First-principles data

formula, symmetry, method, remark, energy per atom referenced to the Pmc21 structure [meV atom⁻¹]
ordered Mg0.5Zn0.5O, "R-3m, #166", GGA-PBEsol, doubtful: it includes the strain energy of another functional's geometry, 1.74
Cd2SeTe, P-4m2, GGA-PBE, doubtful: it includes the strain energy of another functional's geometry, 0.56
ordered Cd0.5Zn0.5Se, "P3m1, #156", GGA-PBE, -, 15.65